We ran DFT (PBEsol) on InGa2Al3P6 (space group Pmm2, #25) (in the unit cell of InGa2Al3As6) and found that its theoretical VBM–CBM gap is 1.08 eV.
We ran HISS+SOC on Sr2Zn3CdO6 (space group C2, #5) and found that its theoretical VBM–CBM gap is 3.38 eV.